First-principles data

Within HSE06, Zr2CuAsP (No. 156) (7.5 GPa) is found to have a computed energy gap of 0.00 eV.